1. Al$_{2}$TeS$_{4}$ (C2/m), using the In$_{2}$TeS$_{4}$ cell parameters: r2SCAN+D3(BJ) mean distance to the closest neighbouring atom 2.301 Å, average nearest-neighbor distance at the 4-coordinate Al site 2.297 Å
2. PtCo$_{2}$ (Cmcm), -3.6% axial strain along [100] at fixed cross-section: DFT (PBEsol) mean distance to the closest neighbouring atom 2.491 Å, shortest Co–X distance (X in the first shell) 2.491 Å, d$_{max}$ from Co to its first coordination shell 2.636 Å
3. ZrCoGa5 (P4/mmm), on the lattice of LuCoGa5: DFT (PBEsol) mean distance to the closest neighbouring atom 2.564 Å, average nearest-neighbor distance at the 12-coordinate Zr site 2.900 Å
4. InHgAsSe (R3m), +2.25% shear deformation between [1-100] and [11-20]: DFT (PBEsol) mean distance to the closest neighbouring atom 2.602 Å, shortest Se–X distance (X in the first shell) 2.632 Å, d$_{max}$ from Se to its first coordination shell 2.709 Å